We ran rev-vdW-DF2 on the Ta(CO)3 adsorbate on an ε-TaN(10-11) slab with N termination and found that its shortest bond from adsorbate Ta to surface N is 2.04 Å, its shortest bond from adsorbate Ta to surface Ta is 2.83 Å, its shortest bond from adsorbate C to surface Ta is 2.21 Å, its shortest bond from adsorbate O to surface Ta is 2.08 Å, its longest Ta-C bond length within the adsorbate is 2.24 Å and its longest C-O bond length within the adsorbate is 1.34 Å.

We ran r2SCAN+rVV10 on benzoic acid adsorbed on pristine Mo(110) (1.12 nm² supercell) and found that its molecular adsorption energy (negative if bound) is -4.24 eV.

We ran DD-RSH-CAM on S_O in bixbyite Y2O3 (remark: the host's gap may be too wide) and found that its transition level above valence band (+2/0) is 2.78 eV and its transition level below conduction band (+2/0) is 4.30 eV.

We ran r2SCAN+rVV10 on the reaction O-H* + O-SiH2I* → (O)2SiH2* + HI (later ligand exchange; following O-H* + SiH2I2 → O-SiH2I* + HI; the grafted Si is bonded to one O of the surface) on OH-terminated amorphous SiO2 (4.1 OH/nm²) (1.45 nm² surface cell) (remark: not checked against measurements; one patch of a glass that a learned potential made) and found that its reaction energy (to the separated products) is 0.21 eV, its reaction energy (to the adsorbed products, before desorption) is -0.09 eV and its desorption energy of the gaseous product is 0.30 eV.

We ran DFT (r2SCAN) on the F-43m GaAs host with germanium incorporated at 3.12% of the arsenic lattice positions (6.9×10²⁰ cm⁻³) (periodic dopants in charge state q = 0, undoped lattice parameters from r2SCAN) and found that its mean linear lattice strain if the cell were freed is 0.023 % and its linear lattice strain per dopant density is 0.34 Å³.

When the reaction Si-O + H2 → Si-H + H-O of one molecule with one Si-O bond in Si32C16O48H32 supercell representing OSG (SiCOH) with one CH2 bridge per three oxygen bridges (at one 1.62 Å bond picked for a low product, with the attacked Si bonded to 4 O, and the leaving O to 2 Si at an angle of 162° to the bond, in the product) is calculated with r2SCAN+rVV10 (remark: the glass is a bond-switching model), the Bader charge of the attacked Si is 3.13 e, the Bader charge of the leaving O is -1.49 e, the Bader charge of the molecule's attacking H is -0.65 e and the Bader charge of the transferred H is 0.67 e.

When the surface-bound C atom on a slab of CoSi2(110) with Co and Si in the top layer (1.2 × 10¹⁴ C atoms/cm², lowest-energy position) is calculated with rev-vdW-DF2 (remark: this method missed its lab check on pure metals), the adsorption energy (C taken from gaseous CH4 minus 2 H2, negative if exothermic) is 2.37 eV.

We ran RPBE ΔSCF on r2SCAN+rVV10 geometries on an F atom (bonded to 2 Al of the surface) of reacted SF4 (split into S (on Al and Ni), 2 × F (on Al and Ni) and 2 × F (on Al)) on clean NiAl(110) (areal coverage of 1.08 per square nanometer) (remark: its lab check passed, but had no case like this; other products may be lower) and found that its core-level F 1s binding energy (from the Fermi level, calibrated to one measured line) is 684.92 eV.

When a 2-atom Au cluster on bare TiN(100) (lowest form found, unreacted with the surface) is calculated with RPBE (remark: the same calculation in r2SCAN+rVV10 missed its lab check), the binding energy per atom against isolated adatoms (positive if bound) is -0.12 eV, the energy to detach one atom as an isolated adatom is -0.23 eV, the energy per atom relative to the bulk metal is 0.51 eV and the binding energy per atom against free atoms (positive if bound) is 1.95 eV.

When Cl_O in bromellite (BeO) is calculated with hybrid DFT (HSE06) (remark: this method missed its lab check), the highest stable charge is 1 e and the lowest stable charge is -1 e.

When the gas-phase reaction [GaMeCl2]2 → 2 GaMeCl2 is calculated with r2SCAN-D4//PBE0-D3(BJ), the dissociation enthalpy at 298 K is 104.0 kJ/mol.

We ran DD-PBE0 on HSE06 geometries on O_i in β-Ga2O3 (charge +1, spin 1/2, about C1 symmetry, nucleus: Ga with 6 O at 1.90 to 2.03 Å, 2.0 Å from the atom with the most spin) (remark: the isotropic part lacks core polarization) and found that its isotropic ⁶⁹Ga hyperfine coupling a is -19.9 MHz and its axial ⁶⁹Ga hyperfine coupling b (A∥ = a + 2b) is 2.27 MHz.

When CoO(EtCp) adsorbed on Co(0001) is calculated with rev-vdW-DF2, the shortest bond from adsorbate Co to surface Co is 2.39 Å, the shortest bond from adsorbate O to surface Co is 1.90 Å, the longest C-C bond length within the adsorbate is 1.53 Å, the longest Co-C bond length within the adsorbate is 2.08 Å and the Co-O bond length within the adsorbate is 1.82 Å.

We ran rev-vdW-DF2 on atomic H adsorbed on bare Nb(110) (coverage 0.81 per nm²) and found that its shortest bond from adsorbate H to surface Nb is 2.04 Å.

When the (V_O + C_O) complex in ferroelectric orthorhombic HfO2 (charge -1, spin 1/2, on the O site with 3 Hf at a mean 2.10 Å and the O site with 4 Hf at a mean 2.18 Å, about C1 symmetry, nucleus: Hf with 6 O at 2.09 to 2.21 Å, with the most spin) is calculated with DD-PBE0 on HSE06 geometries (remark: this charge is never the stable one; the electron may be partly the host's own), the net spin on the atom (in its Voronoi cell) is 0.319 electrons.

When the elementary step CH2CHCHCHO* + O* → CH2CHCHCO* + OH* on Rh(211) is calculated with harmonic transition-state theory on RPBE//rev-vdW-DF2, the log10 of the forward rate constant in s⁻¹ (200 °C, per site at unit coverages) is -4.7, the log10 of the forward rate constant in s⁻¹ (300 °C, per site at unit coverages) is -1.7, the log10 of the forward rate constant in s⁻¹ (400 °C, per site at unit coverages) is 0.5 and the log10 of the backward rate constant in s⁻¹ (300 °C, per site at unit coverages) is 1.1.